Calculated properties

amorphous InGaZnO4 (cooled at 270 K/ps), Ga atom (bonded to 5 O; to 4 O without the defect; 3.35 Å from the defect) at an O vacancy (charge +2; the missing O was bonded to 1 In and 2 Ga; nearest metals Ga at 2.1 Å, In at 2.2 Å, Ga at 2.4 Å, Zn at 3.0 Å and Ga at 3.0 Å) / r²SCAN (remark: not checked against measurements; a learned potential made the glass; includes a lasting rearrangement of the glass; without the cell's charged background, about 0.2 eV higher per unit of positive charge; with the core hole its sign may differ) / Ga 1s XPS binding energy shift (initial-state approximation) referenced to the mean of all Ga sites in the defect-free film 0.00 eV / Ga 1s binding energy shift without final-state effects, relative to the same atom in the absence of the defect -0.15 eV
a-In-Ga-O (cation ratio In:Ga = 1:1), Ga atom (neighbours O at 1.89, 1.92, 1.96, 2.03 and 2.06 Å; nearest metal In at 3.09 Å; 2.54 Å from the defect) at interstitial H (charge +1; as a hydroxyl; nearest metals Ga at 2.5 Å, Ga at 2.7 Å, In at 2.7 Å, In at 2.7 Å and Ga at 2.8 Å) / r²SCAN (remark: not checked against measurements; a learned potential made the glass; without the cell's charged background, about 0.2 eV higher per unit of positive charge; with the core hole its sign may differ) / Ga 1s XPS binding energy shift (initial-state approximation) referenced to the mean of all Ga sites in the defect-free film 0.55 eV / Ga 1s binding energy shift without final-state effects, relative to the same atom in the absence of the defect 0.31 eV
amorphous In-Ga-Zn oxide (In:Ga:Zn = 1:1:2), Ga atom (bonded to 4 O; 3.32 Å from the defect) at interstitial H (charge +1; as a hydroxyl; nearest metals In at 2.5 Å, Zn at 2.5 Å, Zn at 2.5 Å, Ga at 2.9 Å and In at 3.2 Å) / r²SCAN (remark: not checked against measurements; a learned potential made the glass; without the cell's charged background, about 0.2 eV higher per unit of positive charge; with the core hole its sign may differ) / Ga 1s XPS binding energy shift (initial-state approximation) referenced to the mean of all Ga sites in the defect-free film -0.16 eV / Ga 1s binding energy shift without final-state effects, relative to the same atom in the absence of the defect -0.09 eV
amorphous In-Ga-Zn oxide (In:Ga:Zn = 1:2:1), Ga atom (bonded to 5 O; to 4 O without the defect; 3.95 Å from the defect) at interstitial H (charge -1; as a hydroxyl; nearest metals Ga at 2.3 Å, In at 2.4 Å, Ga at 2.6 Å, Zn at 2.6 Å and In at 2.6 Å) / r²SCAN (remark: not checked against measurements; a learned potential made the glass; metals trap two of the electrons, and in HSE06 such forms are almost never as stable as charge +1; includes a lasting rearrangement of the glass; without the cell's charged background, about 0.2 eV higher per unit of positive charge; with the core hole its sign may differ) / Ga 1s XPS binding energy shift (initial-state approximation) referenced to the mean of all Ga sites in the defect-free film -0.36 eV / Ga 1s binding energy shift without final-state effects, relative to the same atom in the absence of the defect -0.67 eV
amorphous Ga2O3, Ga atom (bonded to 4 O; 3.90 Å from the defect) at interstitial H (charge -1; as a hydroxyl; nearest metals Ga at 2.4 Å, Ga at 2.5 Å, Ga at 2.5 Å, Ga at 2.6 Å and Ga at 2.9 Å) / r²SCAN (remark: not checked against measurements; a learned potential made the glass; metals trap two of the electrons, and in HSE06 such forms are almost never as stable as charge +1; without the cell's charged background, about 0.2 eV higher per unit of positive charge; with the core hole its sign may differ) / Ga 1s XPS binding energy shift (initial-state approximation) referenced to the mean of all Ga sites in the defect-free film 0.20 eV / Ga 1s binding energy shift without final-state effects, relative to the same atom in the absence of the defect -0.10 eV
a-Ga-Zn-O (cation ratio Ga:Zn = 1:1), Ga atom (bonded to 4 O; 3.99 Å from the defect) at an O vacancy (charge 0; the missing O was bonded to 2 Ga and 1 Zn; nearest metals Zn at 1.6 Å, Ga at 1.6 Å, Ga at 2.7 Å, Zn at 3.7 Å and Ga at 3.7 Å) / r²SCAN (remark: not checked against measurements; a learned potential made the glass; with the core hole its sign may differ) / Ga 1s XPS binding energy shift (initial-state approximation) referenced to the mean of all Ga sites in the defect-free film 0.45 eV / Ga 1s binding energy shift without final-state effects, relative to the same atom in the absence of the defect -0.12 eV
amorphous InGaZnO_x (In/Ga/Zn molar ratio 2/2/1), Ga atom (neighbours O at 1.80, 1.83, 1.85 and 1.90 Å; nearest metal Ga at 3.00 Å), defect-free, quenched sample 4 / r²SCAN (remark: not checked against measurements; a learned potential made the glass) / Ga 1s XPS binding energy shift (initial-state approximation) referenced to the mean of all Ga sites in the defect-free film -0.09 eV
a-Ga-Zn-O (cation ratio Ga:Zn = 1:2), Ga atom (bonded to 4 O; 2.86 Å from the defect) at an O vacancy (charge +2; the missing O was bonded to 1 Ga and 2 Zn; nearest metals Zn at 2.5 Å, Zn at 2.5 Å, Ga at 2.9 Å, Ga at 3.1 Å and Ga at 3.4 Å) / r²SCAN (remark: not checked against measurements; a learned potential made the glass; includes a lasting rearrangement of the glass; without the cell's charged background, about 0.2 eV higher per unit of positive charge; with the core hole its sign may differ) / Ga 1s XPS binding energy shift (initial-state approximation) referenced to the mean of all Ga sites in the defect-free film 0.36 eV / Ga 1s binding energy shift without final-state effects, relative to the same atom in the absence of the defect 0.62 eV
a-In-Ga-O (cation ratio In:Ga = 1:5), Ga atom (bonded to 5 O; to 6 O without the defect; 3.72 Å from the defect) at interstitial H (charge -1; as H on metal; nearest metals Ga at 1.5 Å, Ga at 2.5 Å, In at 2.5 Å, Ga at 3.0 Å and Ga at 3.2 Å) / r²SCAN (remark: not checked against measurements; a learned potential made the glass; usually not the lowest form at this charge; includes a lasting rearrangement of the glass; without the cell's charged background, about 0.2 eV higher per unit of positive charge; with the core hole its sign may differ) / Ga 1s XPS binding energy shift (initial-state approximation) referenced to the mean of all Ga sites in the defect-free film 0.40 eV / Ga 1s binding energy shift without final-state effects, relative to the same atom in the absence of the defect 0.09 eV
a-Ga-Zn-O (cation ratio Ga:Zn = 2:1), Ga atom (with a share of the trapped electrons; neighbours O at 1.94, 1.95 and 2.05 Å; nearest metal Zn at 2.42 Å; 4.25 Å from the defect) at interstitial H (charge -1; as a hydroxyl; nearest metals Zn at 2.6 Å, Zn at 2.6 Å, Zn at 2.6 Å, Zn at 2.7 Å and Zn at 2.7 Å) / r²SCAN (remark: not checked against measurements; a learned potential made the glass; metals trap two of the electrons, and in HSE06 such forms are almost never as stable as charge +1; includes a lasting rearrangement of the glass; without the cell's charged background, about 0.2 eV higher per unit of positive charge; with the core hole its sign may differ) / Ga 1s XPS binding energy shift (initial-state approximation) referenced to the mean of all Ga sites in the defect-free film -0.14 eV / Ga 1s binding energy shift without final-state effects, relative to the same atom in the absence of the defect -0.18 eV
amorphous InGaZnO_x (In/Ga/Zn molar ratio 2/1/1), Ga atom (bonded to 4 O; 3.90 Å from the defect) at an O vacancy holding one H (charge -1; as H on metal; the missing O was bonded to 1 In, 1 Ga and 1 Zn; nearest metals Zn at 1.9 Å, In at 2.2 Å, Ga at 2.4 Å, Ga at 3.0 Å and Ga at 3.4 Å) / r²SCAN (remark: not checked against measurements; a learned potential made the glass; metals trap two of the electrons, and in HSE06 such forms are almost never as stable as charge +1; includes a lasting rearrangement of the glass; without the cell's charged background, about 0.2 eV higher per unit of positive charge; with the core hole its sign may differ) / Ga 1s XPS binding energy shift (initial-state approximation) referenced to the mean of all Ga sites in the defect-free film 0.05 eV / Ga 1s binding energy shift without final-state effects, relative to the same atom in the absence of the defect -0.17 eV